Task: estimate the r²SCAN result for RbCrS₂O₈ (space group P3̄, No. 147).
Answer: largest local spin magnetic moment μ_spin 2.571 μ_B